DFT results

InSc₂GaN₄ (P4/mmm) was studied in GGA-PBEsol, where its bulk modulus B equals 200 GPa.
Within GGA-PBE, TeO₂Se (P4/mmm) (constrained to the WO₂Se lattice) is found to have an average DOS within approximately ±0.2 eV of the Fermi level of 0.697 states/eV per atom and an average Fermi velocity of 3.251 10⁵ m/s.
Within GGA-PBE, Sn₃CdS₄ (R-3m) is found to have a mean atomic volume of 24.0 A^3/atom.
Pb2TiMnO6 (P4/mmm) (-2.4% uniaxial strain along [110]) was studied in CHGNet 0.3.0 (machine-learned potential), where its mean atomic volume equals 12.1 A^3/atom.